C14H11ClF3N (P-1) | r²SCAN+rVV10 | elastic stiffness C45: -5.3 GPa | elastic stiffness C46: 5.6 GPa | elastic stiffness C56: -9.5 GPa
MgFeP2O7 (P-1) | r²SCAN+U | elastic stiffness C44: 43.9 GPa | elastic stiffness C55: 42.3 GPa | elastic stiffness C66: 48.2 GPa | elastic stiffness C14: -0.1 GPa | elastic stiffness C15: 33.8 GPa | elastic stiffness C16: 1.1 GPa